Formula & Symmetry & Functional & Formation energy [eV per atom] \\
\hline
orthorhombic Fe2ScSiC & Cmcm & SevenNet-l3i5 (machine-learned potential) & -0.57 \\